Simulation summary

rev-vdW-DF2 gives Sc on S's site in free-standing monolayer 2H-WS2 (remark: a lower bound, as the guest's own compounds aren't counted; not checked against measurements) a neutral defect formation energy under W-rich conditions, with μ_Sc referenced to hcp Sc of 1.09 eV and a neutral defect formation energy under S-rich conditions, with μ_Sc referenced to hcp Sc of 2.33 eV.
r2SCAN+rVV10 gives Fe substitutional at the Pt site of freestanding single-layer 1T-PtS2 (remark: not checked against measurements) a formation energy when neutral (from bcc Fe and fcc Pt) of 0.53 eV.
HSE06 predicts that interstitial Nb inside the layer in free-standing monolayer 2H-MoS2 (remark: the same atoms are lower as another defect; not checked against measurements) has a neutral defect formation energy referenced to bcc Nb of 4.26 eV.
rev-vdW-DF2 predicts that H_ad–Cr_Mo complex, free-standing 2H-phase MoTe2 single layer (remark: the same atoms are lower as another defect; its spin or shape changed in this method; not checked against measurements) has a formation energy when neutral (from bcc Cr, H2 gas and bcc Mo) of 1.84 eV.
rev-vdW-DF2 gives an adatom of Cs on free-standing monolayer 2H-WSe2 (remark: depends on the cell's size; not checked against measurements) a neutral defect formation energy referenced to bcc Cs of -0.58 eV.
r2SCAN+rVV10 predicts that an adatom of Cl on free-standing monolayer ZrNCl (β) (remark: not checked against measurements) has a ΔHf(q = 0) vs Cl2 gas of 1.04 eV.
HSE06 gives Y_Mo–V_Se complex in free-standing monolayer 2H-MoSe2 (remark: a lower bound, as the guest's own compounds aren't counted; not checked against measurements) a neutral defect formation energy under Mo-rich conditions, with μ_Y referenced to hcp Y of 1.31 eV and a neutral defect formation energy under Se-rich conditions, with μ_Y referenced to hcp Y of 0.15 eV.
HSE06 predicts that (CH)_Se defect in isolated 1L 1T-HfSe2 (remark: depends on the cell's size; a lower bound, as the guest's own compounds aren't counted; not checked against measurements) has a formation energy of the neutral defect under Hf-rich conditions, with C from graphite and H from H2 gas of 0.90 eV and a formation energy of the neutral defect under Se-rich conditions, with C from graphite and H from H2 gas of 3.23 eV.
HSE06 predicts that Mn on B's site in free-standing monolayer h-BN (remark: depends on the cell's size; a hybrid suits the metal reservoir poorly; not checked against measurements) has a formation energy when neutral (from α-Mn and α-B) of 5.32 eV.
HSE06 predicts that Cr adatom on freestanding monolayer 1T-PtSe2 (remark: the same atoms are lower as another defect; a hybrid suits the metal reservoir poorly; not checked against measurements) has a neutral defect formation energy referenced to bcc Cr of 1.38 eV.